Computed values

An O atom (bonded to 2 In, 1 Ga and 1 Zn; to 2 In and 1 Ga without the defect; 3.32 Å from the defect) at an O vacancy (charge 0; the missing O was bonded to 2 In and 1 Ga; nearest metals In at 1.5 Å, Ga at 1.9 Å, Zn at 3.0 Å, In at 3.1 Å and Ga at 3.4 Å) in low-density non-crystalline InGaZnO4 (mass density 4.75 g/cm³) was studied in DFT-r2SCAN (remark: such values missed their lab check; a learned potential made the glass; includes a lasting rearrangement of the glass), where its ¹⁷O C_Q equals 3.48 MHz and its electric field gradient asymmetry parameter equals 0.58. Within transition-state theory on r2SCAN+rVV10, the reaction Mo(cht)(CO)3 → Mo(cht)(CO)2* + CO (Mo(cht)(CO)3 = tricarbonyl(cycloheptatriene)molybdenum) at a full inhibitor layer of (dimethylamino)trimethylsilane (bound by SiMe3(NMe2) + H* → SiC3H9* + C2H7N; 2.8 per nm²), less one molecule per cell, on amorphous SiO2 with 4.1 OH per 100 Å² of surface (1.45 nm² supercell, gas pressure 10 Pa) (remark: not checked against measurements; from a constrained structure, not a true saddle; one patch of a glass that a learned potential made; the slab has a lower form; with estimated vibrations) is found to have a log10 of the net rate per site in s⁻¹ at 150 °C, ignoring competing reactions of -17.1, a log10 of the net rate per site in s⁻¹ at 250 °C, ignoring competing reactions of -14.1 and a log10 of the net rate per site in s⁻¹ at 350 °C, ignoring competing reactions of -12.0.